Computed values

r2SCAN with spin–orbit coupling gives tetragonal zirconium trialuminide (D0_23 structure) (remark: not checked against measurements) an electron-phonon interaction constant lambda of 0.184, an a-axis transport EPC constant of 0.196, a transport electron-phonon coupling strength λtr for current along c of 0.203 and an Allen-Dynes logarithmic average phonon frequency of 26.5 meV.
RPBE predicts that B2 PdCu (Pm-3m) (remark: not checked against measurements) has an electron-phonon interaction constant lambda of 0.102, a λtr of 0.153 and an Allen-Dynes logarithmic average phonon frequency of 11.8 meV.
r²SCAN predicts that CaCo2Si2 (I4/mmm) (remark: not checked against measurements) has an electron-phonon interaction constant lambda of 0.180, an a-axis transport EPC constant of 0.184, a transport electron-phonon coupling strength λtr for current along c of 0.189 and an Allen-Dynes logarithmic average phonon frequency of 27.4 meV.
PBEsol gives B2 CuBe (remark: not checked against measurements) an electron-phonon interaction constant lambda of 0.323, a λtr of 0.362 and an Allen-Dynes logarithmic average phonon frequency of 28.8 meV.
PBEsol predicts that L12 ScPd3 (Pm-3m) (remark: not checked against measurements) has an electron-phonon interaction constant lambda of 0.245, a λtr of 0.263 and an Allen-Dynes logarithmic average phonon frequency of 13.8 meV.
RPBE gives L21 Ni2TaAl (remark: not checked against measurements; the lattice has imaginary phonons at 295 K in one or more functionals) an electron-phonon interaction constant lambda of 0.797, a λtr of 0.887 and an Allen-Dynes logarithmic average phonon frequency of 8.06 meV.
RPBE predicts that PdBi (P63/mmc) (remark: not checked against measurements) has an electron-phonon interaction constant lambda of 0.505, an a-axis transport EPC constant of 0.502, a transport electron-phonon coupling strength λtr for current along c of 0.537 and an Allen-Dynes logarithmic average phonon frequency of 7.19 meV.
r²SCAN predicts that RuSb (Pnma) (remark: not checked against measurements) has an electron-phonon interaction constant lambda of 0.718, an a-axis transport EPC constant of 0.965, a transport e-ph coupling strength in the b direction, λtr,b of 0.699, a transport electron-phonon coupling strength λtr for current along c of 0.913 and an Allen-Dynes logarithmic average phonon frequency of 11.1 meV.
r²SCAN gives ScNi2Si2 (I4/mmm) (remark: not checked against measurements) an electron-phonon interaction constant lambda of 0.356, an a-axis transport EPC constant of 0.390, a transport electron-phonon coupling strength λtr for current along c of 0.410 and an Allen-Dynes logarithmic average phonon frequency of 21.9 meV.
PBEsol predicts that fluorite-type AuGa2 (remark: not checked against measurements) has an electron-phonon interaction constant lambda of 0.521, a λtr of 0.479 and an Allen-Dynes logarithmic average phonon frequency of 8.91 meV. As measured, it has an electron–phonon coupling constant of 0.442 (fluorite, single crystal, by McMillan's formula, from measured Tc, assuming mu* = 0.1).
PBEsol gives CaNi2Si2 (I4/mmm) (remark: not checked against measurements) an electron-phonon interaction constant lambda of 0.315, an a-axis transport EPC constant of 0.364, a transport electron-phonon coupling strength λtr for current along c of 0.315 and an Allen-Dynes logarithmic average phonon frequency of 20.3 meV.
RPBE predicts that hcp calcium (remark: not checked against measurements) has an electron-phonon interaction constant lambda of 0.131, an a-axis transport EPC constant of 0.107, a transport electron-phonon coupling strength λtr for current along c of 0.119 and an Allen-Dynes logarithmic average phonon frequency of 10.1 meV.